Computed values

Formula, Space group, System, Theory, Remark, Result, experiment
rhombohedral Cr8 Tc1, "R3̄, no. 148", -, r²SCAN, -, largest local moment 2.30 μB; μ_0M 0.00 T; magnitude of the spin polarisation of the Fermi-level density of states 0.00 %; energy gain of the FM state over the most stable alternative spin configuration -233 meV per magnetic atom, -
LaPt5, P6/mmm, -, "the Boltzmann equation for a metal (on r2SCAN's electron-phonon coupling, with PBEsol's spin-orbit correction)", -, "electron mean free path λ at 300 K (r2SCAN, with any SOC correction) 4.3 nm; phonon contribution to the electrical resistivity at 300 K at the r2SCAN level, with any spin-orbit coupling (SOC) correction included 32.73 μΩ-cm; electrical resistivity of a square nanowire 8 nm wide at 300 K (r2SCAN, with any SOC correction) 25.4 μΩ-cm; Drude relaxation time at 300 K (r2SCAN, with any spin-orbit correction) 8.8 fs; ratio of the resistivity along the least conductive direction to that along the most conductive 2.40; electron-phonon resistivity at 300 K along the direction of highest conductivity 20.01 μΩ-cm", -
zinc-blende CuI, -, -, r2SCAN+rVV10, -, enthalpy of formation -0.2 eV per atom, formation enthalpy = -68.2 kJ/mol (298 K)
tetragonal Co5 Fe1 Ga2, "P4/mmm, no. 123", -, "Meep, on r2SCAN", -, WGP ER (λ = 248 nm) 24.9 dB; WGP transmittance at 248 nm 44 %, -
kesterite Ag₂ZnSnTe₄, -, -, r²SCAN, -, "r2SCAN phonon thermal conductivity in the a direction at 300 K from Boltzmann transport theory 1.72 W/m-K; r2SCAN lattice thermal conductivity κ_L in the b direction at 300 K from the phonon Boltzmann equation 1.72 W/m-K; lattice thermal conductivity κ_L in the c direction at 300 K from the phonon BTE with the r2SCAN functional 1.66 W/m-K; Λ_50 at 300 K (phonon BTE, r2SCAN) 112.7 nm; isotope-pure κ_ph at T = 300 K, averaged over directions (BTE, r2SCAN) 1.71 W/m-K; τ_4ph⁻¹/τ_tot⁻¹ for heat-carrying modes (r2SCAN-BTE, T = 300 K) 25.9 %", -
trigonal Ba1 Mn1 O6 Te1, "P3̄1c, no. 163", -, r²SCAN, -, modulus of elasticity in shear 47 GPa; Young's modulus E 122 GPa, -
SrAl2Si2O8, C2/c, -, HSE, -, calculated smallest direct gap 6.60 eV; calculated band gap with SOC 6.58 eV, -
Zr5C3N2, R-3m, -, r²SCAN, -, electron-phonon resistivity at 300 K along the direction of highest conductivity 11.78 μΩ-cm, -
rhombohedral F6 Pt1 Zn1, "R3̄, no. 148", -, HSE, -, calculated smallest direct gap 4.37 eV, -
trigonal Bi1 Co2 O6, "P3̄1m, no. 162", -, "r2SCAN, for the best-conducting or the mean polarisation", above a zero of ε1 at 1.70 eV that is too damped to count, energy ħω_pl of the lowest plasma resonance (highest-conductivity or mean polarisation) 8.27 eV, -
cubic Cd1 O4 Sr3, "Pm3̄m, no. 221", -, r2SCAN+rVV10, -, enthalpy of formation -2.6 eV per atom, -
hexagonal C1 In1 V2, "P6₃/mmc, no. 194", -, r²SCAN, -, √⟨v_F²⟩ 3.37 10⁵ m/s; plasma energy along the a direction 3.92 eV; Drude plasma frequency for E ∥ b 3.92 eV; plasma frequency along the c axis 2.96 eV, -
trigonal Fe5 Ir1, "P3̄m1, no. 164", -, r²SCAN, -, volume 12 Å³/atom, -
K2Cr3Te6, C2/m, (001) surface, r2SCAN+rVV10, -, surface energy σ 0.4 J m⁻², -
tetragonal Os1 Zr4, "I4/m, no. 87", -, "the Boltzmann equation for a metal (r2SCAN, scaled by Ziman's formula, with PBEsol's spin-orbit correction)", -, "electrical resistivity due to phonon scattering at 77 K in the Ziman approximation, using r2SCAN with any correction for spin-orbit interaction 9.80 μΩ-cm", -
Pd5Pt5Cu2, C2/m, -, r²SCAN, -, theoretical density 15.55 g cm⁻³; decomposition energy (negative if stable) 16 meV/atom; cohesive energy E_c 4.80 eV per atom; N(E_F) 1.21 per eV per atom, -